- TaRh$_{2}$Zn (I4/mmm): r2SCAN shear modulus 94.8 GPa, Young's modulus 251 GPa
- NaNO3 (Cc): r2SCAN shear modulus 11 GPa, Young's modulus 29 GPa [experiment: NaNO3 (nitratine, R-3c): shear modulus = 12 GPa (single crystal, 298 K, isotropic average)]
- CsInBiSb (Pc): r²SCAN+rVV10 shear modulus 7.8 GPa, Young's modulus 20.7 GPa
- B2 TiNi (Pm-3m): r2SCAN shear modulus 35 GPa, Young's modulus 97 GPa [experiment: Young's modulus = 83 GPa (austenite, approximate value); TiNi (phase not stated): shear modulus = 27 GPa (parent (austenite) phase)]
- NbMo2CoB3 (Cmcm): r2SCAN shear modulus 203 GPa, Young's modulus 498 GPa
- LaNi$_{4}$B$_{4}$ (P4$_{2}$/n): PBE shear modulus 73.6 GPa, Young's modulus 194 GPa
- RuZn$_{6}$ (Fm-3m): r2SCAN shear modulus 55 GPa, Young's modulus 143 GPa
- TlHgF$_{3}$ (R3m): r2SCAN shear modulus 9 GPa, Young's modulus 25 GPa
- V4Cr2C3H3 (C2/m), no spin: r2SCAN shear modulus 171 GPa, Young's modulus 426 GPa
- NaLi3F4 (R-3m): r2SCAN shear modulus 45.6 GPa, Young's modulus 112 GPa
- CoCu3In2 (P63/mmc): r2SCAN shear modulus 35 GPa, Young's modulus 95 GPa
- BaBe$_{2}$N$_{2}$ (P4/mbm): r²SCAN+rVV10 shear modulus 69 GPa, Young's modulus 171 GPa
- GdYTi$_{3}$N$_{5}$ (R3m): r2SCAN shear modulus 154 GPa, Young's modulus 378 GPa
- PbSnTe2 (R-3m): r2SCAN shear modulus 28 GPa, Young's modulus 70 GPa
- Na$_{2}$BrCl (R-3m): PBE shear modulus 12.6 GPa, Young's modulus 32 GPa
- Ta$_{6}$AlSn (Pm-3): PBE shear modulus 27 GPa, Young's modulus 76 GPa